Calculations on ZrTeS in P2_1/m (orbitals: S Te Zr) with r2SCAN+rVV10 yield a Zr d character at the conduction band minimum of the free-standing monolayer of 78 %.